First-principles data

amorphous InGaZnO4 of low density (4.75 g/cm³), In atom (neighbours O at 2.14, 2.14, 2.15, 2.19, 2.23 and 2.48 Å; nearest metal Ga at 3.09 Å; 3.83 Å from the defect) at an O vacancy holding one H (charge 0; as H on metal; the missing O was bonded to 2 Ga and 1 Zn; nearest metals Zn at 1.7 Å, Ga at 1.7 Å, Ga at 2.7 Å, Ga at 3.6 Å and In at 3.8 Å)
functional: HSE06 on r²SCAN geometries
remark: not checked against measurements; a learned potential made the glass; it may ionize in a larger cell; this method's Ga and In couplings were 30 to 70% too small in two measured radicals; the isotropic part lacks core polarization; this form is never the stable one in HSE06
isotropic ¹¹⁵In hyperfine coupling: 161 MHz
principal ¹¹⁵In hyperfine value (smallest in size): 158 MHz
principal ¹¹⁵In hyperfine value (middle in size): 158 MHz
principal ¹¹⁵In hyperfine value (largest in size): 168 MHz